1. Hf2NbMn8Al (P3m1), (10-12) surface: r2SCAN surface energy γ 2.2 J/m^2
2. YSc4Zr (Amm2), (113) surface: r2SCAN surface energy γ 1.2 J/m^2
3. C49 TiSi₂(010) surface: r2SCAN surface energy γ 1.8 J/m^2
4. monoclinic Zr₂S₃(10-1) surface (C2/m, monoclinic): r2SCAN surface energy γ 0.6 J/m^2
5. Zn₂SiO₄ phase II(110) surface: r2SCAN+rVV10 surface energy γ 1.3 J/m^2
6. SrSn3Se4 (Pm), (001) surface: r2SCAN (remark: may be polar) surface energy γ 0.2 J/m^2
7. Heusler Cu2TiIn (Fm-3m), (331) surface: r2SCAN surface energy γ 1.6 J/m^2
8. monoclinic Sr₂MgWO₆(10-1) surface (C2/m, monoclinic): r2SCAN surface energy γ 1.3 J/m^2
9. orthorhombic DyHf₄O₂N₄(025) surface (Cmcm, orthorhombic): r2SCAN surface energy γ 1.4 J/m^2
10. tetragonal La₂Rh₂Cd(310) surface (P4/mbm, tetragonal): LDA surface energy γ 1.1 J/m^2
11. rhombohedral Ag₃AuS₂(10-10) surface (R-3m, rhombohedral): r2SCAN surface energy γ 0.2 J/m^2
12. orthorhombic Ca₂CdAs₂(001) surface (Cmc2₁, orthorhombic): r2SCAN (remark: may be polar) surface energy γ 0.8 J/m^2
13. triclinic Ca₁₆Ge₁₅SiO₄₈(121) surface (P-1, triclinic): r2SCAN surface energy γ 1.3 J/m^2
14. triclinic KAg₁₅Al₁₆Te₈Se₂₄(110) surface (P1, triclinic): r2SCAN surface energy γ 0.4 J/m^2
15. MnTi2O4 (I41/a), (001) surface: r2SCAN+U+rVV10 surface energy γ 1.4 J/m^2
16. ZnO(21-30) surface: r2SCAN surface energy γ 1.2 J/m^2